First-principles data

Crystal, Symmetry, Functional, Result
TlSnVCl6, P312, r2SCAN+U+rVV10, avg. Bader charge (Tl) 0.79 e; avg. Bader charge (Sn) 1.38 e; avg. Bader charge (V) 1.77 e; avg. Bader charge (Cl) -0.66 e
Sc5Fe2Cu, #140, DFT (r2SCAN), avg. Bader charge (Sc) 1.30 e; avg. Bader charge (Fe) -2.01 e; avg. Bader charge (Cu) -2.47 e
Ba2LaAg2TaO8, #123, DFT (r2SCAN), bandgap calculated with spin–orbit coupling (SOC) 0.00 eV
Ca3MnO4, C2/m, r2SCAN+U, modulus of elasticity in shear 74.4 GPa; E 186 GPa; Poisson's ratio (μ) 0.25; crystallographic density D_x 3.81 g/cm^3; bulk modulus under hydrostatic loading 125 GPa; A^U 0.03